Td-tungsten diselenide by r2SCAN+D3(BJ) → total energy per atom referenced to the 2H (trigonal prismatic) polymorph 94.38 meV per atom